DFT results

surface-bound NH3 on the Ni-terminated (100) plane of delta-phase Ni2Si (unit-cell axes b < a < c), surface cell area 1.05 nm² | optB88-vdW//rev-vdW-DF2 (remark: not checked against measurements) | mean energy of adsorption per adsorbed species at 1.0 nm⁻² (more negative = stronger binding, zero = unbound) -1.22 eV | mean energy of adsorption per adsorbed species at 1.9 nm⁻² (more negative = stronger binding, zero = unbound) -1.13 eV | mean energy of adsorption per adsorbed species at 2.9 nm⁻² (more negative = stronger binding, zero = unbound) -1.02 eV | mean energy of adsorption per adsorbed species at 3.8 nm⁻² (more negative = stronger binding, zero = unbound) -0.92 eV | mean energy of adsorption per adsorbed species at 4.8 nm⁻² (more negative = stronger binding, zero = unbound) -0.80 eV | mean energy of adsorption per adsorbed species at 5.7 nm⁻² (more negative = stronger binding, zero = unbound) -0.73 eV
scission of surface-bound CH3C(CH)CH into surface-bound CH3CCH and CH on Mo(110) | harmonic transition-state theory on r2SCAN+rVV10//rev-vdW-DF2 (remark: the same calculation in rev-vdW-DF2 missed its lab check on barriers) | log10 k_fwd (s⁻¹) at 200 °C 10.6 | log10 k_fwd (s⁻¹) at 300 °C 11.0 | log10 k_fwd (s⁻¹) at 400 °C 11.3 | lg(k_rev/s⁻¹) at 300 °C, site-normalised, unit coverages -0.9